Computed values

Within r2SCAN-D4//ωB97X-D3(BJ), the gas-phase dissociative electron attachment e⁻ + Ca(allyl)2 → Ca(allyl)⁻ + allyl (remark: not checked against measurements) is found to have a 0 K thermochemical threshold energy of 1.76 eV.